Simulation summary

Task: estimate the r2SCAN on r2SCAN+rVV10 geometries result for a surface Mo atom (bonded to 10 Mo, and to F of the adsorbate; 0.1 Å above the adsorbate-free surface's top heavy atom; one of 5 alike) beside reacted SiF4 (split into F3Si (on Mo) and F (on Mo)) on clean Mo(110) (areal coverage of 0.89 per square nanometer) (remark: other products may be lower).
Answer: Bader charge of Mo (ground state) 0.14 e, Bader charge of Mo (with the core hole, counting its charge) -0.29 e and range of the initial-state Mo 3d5/2 shifts over the like atoms (highest less lowest) 0.06 eV